Simulation summary

Q: What does r2SCAN give for tetragonal YPdAg$_{2}$ in I4/mmm?
A: The imaginary dielectric function ε$_{2}$ (interband only) at 0.5 eV is 22, the imaginary dielectric function ε$_{2}$ (interband only) at 0.75 eV is 16, the imaginary dielectric function ε$_{2}$ (interband only) at 1 eV is 13, the imaginary dielectric function ε$_{2}$ (interband only) at 1.25 eV is 17, the imaginary dielectric function ε$_{2}$ (interband only) at 1.5 eV is 21 and the imaginary dielectric function ε$_{2}$ (interband only) at 2 eV is 15.

Task: estimate the r2SCAN result for orthorhombic ordered Hf$_{0.75}$Zr$_{0.25}$ in Imm2.
Answer: imaginary dielectric function ε$_{2}$ (interband only) at 0.5 eV 15, imaginary dielectric function ε$_{2}$ (interband only) at 0.75 eV 37, imaginary dielectric function ε$_{2}$ (interband only) at 1 eV 45, imaginary dielectric function ε$_{2}$ (interband only) at 1.25 eV 30, imaginary dielectric function ε$_{2}$ (interband only) at 1.5 eV 26 and imaginary dielectric function ε$_{2}$ (interband only) at 2 eV 30

Q: What does r2SCAN give for MoNiRu in P21/m?
A: The imaginary dielectric function ε$_{2}$ (interband only) at 0.5 eV is 94, the imaginary dielectric function ε$_{2}$ (interband only) at 0.75 eV is 81, the imaginary dielectric function ε$_{2}$ (interband only) at 1 eV is 69, the imaginary dielectric function ε$_{2}$ (interband only) at 1.25 eV is 56, the imaginary dielectric function ε$_{2}$ (interband only) at 1.5 eV is 50 and the imaginary dielectric function ε$_{2}$ (interband only) at 2 eV is 42.

Q: What does r2SCAN give for Sc4PtAg3 in P4/mmm?
A: The imaginary dielectric function ε$_{2}$ (interband only) at 0.5 eV is 47, the imaginary dielectric function ε$_{2}$ (interband only) at 0.75 eV is 20, the imaginary dielectric function ε$_{2}$ (interband only) at 1 eV is 9.9, the imaginary dielectric function ε$_{2}$ (interband only) at 1.25 eV is 6.8, the imaginary dielectric function ε$_{2}$ (interband only) at 1.5 eV is 6.6 and the imaginary dielectric function ε$_{2}$ (interband only) at 2 eV is 6.0.